DFT results

According to r²SCAN, one F atom replacing one O atom in a-InGaZnO$_{4}$ (remark: a learned potential made the glass; not checked against measurements; some sites trap no further electrons; some of its traps are shallow in r2SCAN, and may ionise in a larger cell) has a σ of ε(+1/-1) over sites of 0.37 eV.
At the DD-PBE0 level, substitutional hydrogen on an oxygen site, H_O, in amorphous indium gallium zinc oxide (In:Ga:Zn = 2:1:2) (remark: a learned potential made the glass; not checked against measurements; leaves out sites that trap nothing; some of its traps are shallow in r2SCAN, and may ionise in a larger cell) shows a σ of ε(+1/-1) over sites of 0.18 eV and a standard deviation of the (+1/-1) charge transition level over sites, after any downhill hop in each charge state of 0.24 eV.
At the HSE level, a-In-Ga-Zn-O (In:Ga:Zn = 1:4:1) containing an H_i defect (remark: a learned potential made the glass; not checked against measurements; the RPA puts such levels lower in energy; some of its traps are shallow in r2SCAN, and may ionise in a larger cell) shows a σ of ε(+1/-1) over sites of 0.18 eV and a standard deviation of the (+1/-1) charge transition level over sites, after any downhill hop in each charge state of 0.16 eV.
At the DD-PBE0 level, F on O's site in amorphous In-Ga-Zn oxide (In:Ga:Zn = 1:3:2) (remark: a learned potential made the glass; not checked against measurements; some of its traps are shallow in r2SCAN, and may ionise in a larger cell) shows a σ of ε(+1/-1) over sites of 0.17 eV.
According to r²SCAN, an O vacancy holding two H in amorphous In-Ga-Zn oxide (In:Ga:Zn = 1:1:2) (remark: a learned potential made the glass; not checked against measurements; the RPA puts such levels lower in energy) has a σ of ε(+2/0) over sites of 0.19 eV and a standard deviation of the (+2/0) charge transition level over sites, after any downhill hop in each charge state of 0.23 eV.